{"formula": "MgF2 (101) deposited on CoF2 (101)", "xc": "r2SCAN+rVV10", "work of separation [J/m²]": 1.85, "shortest distance across [Å]": 1.98, "interface dipole [eV]": -0.0975}
{"formula": "BaSrTi2O6 (100) [perovskite (110)] deposited on AlSb (110)", "xc": "r2SCAN+rVV10", "work of separation [J/m²]": 1.21, "shortest distance across [Å]": 1.76, "interface dipole [eV]": -0.850}
{"formula": "Re (0001) on a NbN (001) substrate", "xc": "r2SCAN+rVV10", "work of separation [J/m²]": 3.09, "work of adhesion (at most twice the metal's surface energy) [J/m²]": 3.09, "contact angle [degrees]": 92.0, "spacing [Å]": 2.26}
{"formula": "InSb (111)A deposited on Te2O5 (100)", "xc": "r2SCAN+rVV10", "work of separation [J/m²]": 1.82, "shortest distance across [Å]": 1.95, "interface dipole [eV]": -3.11}
{"formula": "Im-3m Cr(100) on Fm-3m TiN(100)", "xc": "r2SCAN+rVV10", "work of separation [J/m²]": 3.90, "shortest distance across [Å]": 1.96, "contact potential [eV]": 1.03}
{"formula": "Ir (111) on an YTaO4 (010) substrate", "xc": "r2SCAN+rVV10", "remark": "this method failed a lab check: a work of adhesion's change between two substrates", "work of separation [J/m²]": 0.790, "work of adhesion (at most twice the metal's surface energy) [J/m²]": 0.793, "contact angle [degrees]": 137}
{"formula": "Cu3Au(111) on TiN(110) (rock salt structure)", "xc": "r2SCAN+rVV10", "work of separation [J/m²]": 2.65, "work of adhesion (at most twice the metal's surface energy) [J/m²]": 2.65, "contact angle [degrees]": 51.0, "spacing [Å]": 2.14}
{"formula": "NiAl (110) deposited on InGaO3 (0001), lattice match 2", "xc": "r2SCAN+rVV10", "remark": "this method failed a lab check: work of separation", "work of separation [J/m²]": 1.87}